Simulation summary

Within BEEF-vdW on rescaled rev-vdW-DF2 geometries, subsurface H_i below TiN(100) (weakest-bound H at 9.8 atoms/nm² (7/cell), most stable subsurface site at depth ≤ 2.15 Å, others still adsorbed) (remark: the same calculation in rev-vdW-DF2 missed its lab check on pure metals; metastable, as a structure with two adatoms bonded lies lower; reference state: metastable, as a structure with two adatoms bonded lies lower) is found to have a ΔE relative to on-surface H of 0.80 eV.
an interstitial H atom beneath the Ru(10-11) surface (10.6 H/nm² adlayer (7 per cell), weakest-bound atom placed in its most stable position 2.15 to 4.3 Å beneath the surface, all others adsorbed) was studied in r2SCAN+rVV10 on rescaled rev-vdW-DF2 geometries (remark: the same calculation in rev-vdW-DF2 missed its lab check on pure metals), where its ΔE relative to on-surface H equals 0.95 eV.